compound, symmetry, theory, remark, ΔH_mix relative to In2Hf2O7 (C2/m) and In2Si2O7 (C2/m) [meV per atom]
In2HfSiO7, Cm, DFT (r2SCAN), doubtful: the cell and its end members may not have kept one structure, 4.512